Computed values

r2SCAN gives TaW2Mo (space group C2/m) (C2/m ordering, 44% unlike pairs) a calculated band gap of 0.00 eV.
PBE predicts that Sn2GeSi3N8 (space group Pm) (-3% biaxial (001) strain at constant perpendicular cell length) has a calculated smallest direct gap of 2.346 eV.